Computed values

When orthorhombic C3NRu2Ti2 [Cmmm, orthorhombic] is calculated with HSE12s, the atomic volume is 9.9 A^3/atom. When Al4SbAs3 [Pm-3m] is calculated with PET-OMat-S (machine-learned potential), the atomic volume is 20.1 A^3/atom.